HfTiCN (Pmma) | DFT-PBEsol | formation energy: -1.22 eV per atom